r²SCAN predicts that Mn migration along the Σ5 (210)[001] symmetric tilt grain boundary in fcc Rh (remark: this method missed its lab check) has a migration barrier of the pair of substitutional Mn and a vacancy on Rh sites (along [001]) of 1.28 eV, a migration barrier of the pair of substitutional Mn and a vacancy on Rh sites (along [1-20]) of 1.53 eV, a migration barrier of the Mn interstitial or interstitialcy (along [001]) of 1.00 eV and a migration barrier of the Mn interstitial or interstitialcy (along [1-20]) of 1.34 eV.